With harmonic transition-state theory on r²SCAN+rVV10//rev-vdW-DF2, we obtain for AlH3F(ads) → AlH3(ads) + F(ads) on IrAl(110) with mixed Al/Ir termination (remark: the same calculation in rev-vdW-DF2 missed its lab check on barriers; a bond is so stretched that an adsorbate may be little more than its pieces) a log10 of the site-normalized backward rate constant in s⁻¹ at unit coverages, 300 °C of 12.0.
Calculations on the elementary step CH2C(CH)CH2* + O* → CH2C(C)CH2* + OH* on Ru(10-11) with rev-vdW-DF2 yield a length of the breaking C-H bond in the transition state of 1.33 Å, a H···O distance in the TS geometry (bond making) of 1.36 Å, a ν_imag of the transition state (magnitude, slab frozen) of 1430 cm^-1, a net charge on the adsorbate at the saddle point (Bader partitioning) of -1.29 e and a zero-point energy contribution to the forward activation barrier of -0.13 eV.
Calculations on titanium substituting for hafnium next to an oxygen interstitial in monoclinic HfO2 (lowest-energy configuration for each charge state) with DD-r²SCAN (remark: not checked against measurements) yield a lowest principal value of the force dipole tensor at defect charge q = -2, Fermi level at the top of the valence band (positive when it dilates the crystal) of -9.9 eV, a P2 (principal elastic dipole components ordered P1 ≤ P2 ≤ P3, positive = expansive), q = -2, EF = E_VBM of -6.7 eV and a highest elastic dipole principal value for the defect with charge -2, Fermi level at the top of the valence band (expansion positive) of 4.7 eV.
Calculations on Sc3Cu4Ge4 (Immm) (r2SCAN-optimized geometry with lattice parameters a < b < c) with LAK + Boltzmann transport with a constant mean free path (remark: the same calculation in r2SCAN missed its lab check; a component's sign depends on the scattering that is assumed; so anisotropic that a polycrystal's value can lie far from the mean) yield a low-field Hall coefficient R0 for H ∥ a at T = 295 K of 8.00 ×10⁻¹⁰ m³/C, an initial slope dρ_H/dB of the ordinary Hall resistivity for B ∥ b at 295 K (negative if electron-like) of 5.23 ×10⁻¹⁰ m³/C, a 295 K low-field ordinary Hall coefficient (B along c, electrons negative, holes positive) of 11.6 ×10⁻¹⁰ m³/C and a directional mean of the ordinary Hall coefficient for ωcτ ≪ 1 at 295 K (RH < 0 for electrons) of 8.27 ×10⁻¹⁰ m³/C.